DFT results

crystal & space group & system & theory & remark & surface energy [J/m²] \\
\hline
YMn2Ge2 & I4/mmm & (100) surface, 7.8 Å film & PET-OMat-S (machine-learned potential) & - & 1.56 \\
CaAg4P2 & P42/mnm & (001) surface, 8.2 Å film & optB88-vdW & doubtful: it includes the strain energy of another functional's geometry & 0.94 \\
BeZnS2(100) surface & #31 & d_slab = 10.8 Å & r2SCAN & - & 0.55 \\
Mg3S2Se & Immm & (100) surface, 9.3 Å film & r2SCAN+SOC & doubtful: it includes the strain energy of another functional's geometry & 0.98 \\
InGa4As5 & I-4m2 & (100) surface, 8.1 Å film & HSE06 & - & 0.62 \\
Li2PtH6(111) surface & #225 & d_slab = 3.8 Å & optB88-vdW & doubtful: it includes the strain energy of another functional's geometry & 0.28 \\
IrNi5(010) surface & #38 & d_slab = 5.1 Å & HSE06 & doubtful: it includes the strain energy of another functional's geometry & 1.97 \\
Zr4InC2S(11-20) surface & #187 & d_slab = 6.7 Å & HISS & doubtful: it includes the strain energy of another functional's geometry & 2.34 \\
Ta4Mn(101) surface & #87 & d_slab = 8.6 Å & r2SCAN & - & 3.16 \\
Cs2PdS2(010) surface & #71 & d_slab = 18.4 Å & r2SCAN+SOC & - & 0.50 \\
Li2MgTiO4(100) surface & #119 & d_slab = 10.1 Å & SOGGA & doubtful: it includes the strain energy of another functional's geometry & 0.82 \\
Zn5Se3Te2 & R3m & (11-20) surface, 4.1 Å film & r2SCAN & - & 0.27 \\
VMo(101) surface & #129 & d_slab = 10.9 Å & MS-B86bl & doubtful: it includes the strain energy of another functional's geometry & 3.10 \\
Ba2AuP & Fm-3m & (110) surface, 11.0 Å film & r2SCAN+D3(BJ)-ATM+SOC & - & 0.65 \\
Ba2CuZn(10-11) surface & #194 & d_slab = 11.2 Å & r2SCAN & - & 0.58 \\
Ba2SrSb2(11-20) surface & #164 & d_slab = 8.6 Å & PBEsol & - & 0.47 \\